DFT results

crystal; space group; case; functional; remark; result
indium tantalate; I41md, No. 109; neutral Ta antisite on the In site, 24-atom supercell; MVS; doubtful: the moment doesn't fit the electron count, so bands are partly filled on this k-mesh; "total magnetization of the cell 1.607 Bohr magnetons; maximum atom-resolved spin moment 0.786 Bohr magnetons"
Ce5Si3; I4/mcm, No. 140; neutral missing Si atom (9-fold site), 32-atom supercell; DFT-r2SCAN; -; "total magnetization of the cell 22.31 Bohr magnetons; maximum atom-resolved spin moment 1.094 Bohr magnetons"
Ba2LaRuO6; P-1; Br substituting for Ru, 1 in 4; r2SCAN+rVV10; not the ground state; "total magnetization of the cell 9 Bohr magnetons; maximum atom-resolved spin moment 1.817 Bohr magnetons"
Co3Ag4Cu5; P3m1, No. 156; Cd incorporated on the Cu sublattice (site 2 of 5), 20% Cd-doped; WC; doubtful; total magnetization of the cell 4.938 Bohr magnetons